Computed values

We ran DFT-PBEsol on ordered BeS0.5Se0.5 in I-42d, No. 122 (4 GPa) and found that its theoretical smallest direct gap is 2.513 eV.

We ran r²SCANh on InGaAlN3 in P3m1 (-1% uniaxial strain along [0001]) and found that its theoretical smallest direct gap is 1.938 eV.